Simulation summary

SiO₂ (amorphous, surface OH: 4.1 nm⁻²), band of the rock of CH3 bonded to Si (the higher in wavenumber of 2 such; 2 modes per cell) at the reacting site after the step O-H* + SiMe3(OEt) → O-SiMe2(OEt)* + CH4, 1.5 nm² supercell
functional: r2SCAN+rVV10
remark: such values missed their lab check in r2SCAN+rVV10; one small patch, and a learned potential made the glass; the product may have lower forms
intensity-weighted centroid of the harmonic frequencies: 852 cm-1